crystal & system & functional & remark & result \\
\hline
Al on Ti's site in a stack of monoclinic HfO2(001) between Ti3AlC(001) electrodes & in the electrode's outer plane at interface 1, at a site bonded to 4 Al + 1 C + 1 O, 7.5×10¹³ per cm² & LAK & one site in one model; not checked against measurements & formation energy at the electrode's Fermi level (against fcc Al and hcp Ti) 1.05 eV \\
platinum-electrode stack, Pt(111)/a-HfO$_2$/Pt(111), with one oxygen vacancy & 7.9 Å from the electrode's outer plane at interface 2, in the amorphous HfO2, at a site bonded to 3 Hf, 9.9×10¹³ per cm² & LAK & one site in one model; includes a wider rearrangement of the stack; a lone defect's would differ; run without spin; not checked against measurements & formation energy at the electrode's Fermi level (against O2 molecules) 3.57 eV; scavenging energy to move this site's O into the electrode (negative if favourable) (between the electrode's inner atoms) 4.53 eV; energy to move this site's O to the nearer interface (negative if favourable) 2.11 eV \\